{"formula": "NbWS2Se2", "sg": "Pmm2", "case": "Cl substituting for Se (next to 1 Nb and 2 W), 25% Cl", "xc": "AM05", "remark": "doubtful", "density of states within about 0.4 eV of the Fermi level [states/eV per atom]": 0.258}
{"formula": "TiSi", "sg": "Cmmm, #65", "case": "Ti-site Mo (Mo_Ti), site fraction 1/16", "xc": "DFT-LDA", "density of states within about 0.4 eV of the Fermi level [states/eV per atom]": 0.610}